Computed values

Task: estimate the r2SCAN+rVV10 result for a top Sc atom (originally bonded to 5 F) carrying 2 OCH3 (the surface has 2 F fewer) on ScF3(100) at its fivefold site (1.62 nm² cell).
Answer: Bader charge on Sc 2.22 e, total Bader charge of the ligands -1.30 e, Δz(Sc), outward positive 0.00 Å, smallest bond length linking the scandium atom to the surface 2.00 Å and remaining surface coordination of the Sc atom, ligands excluded 4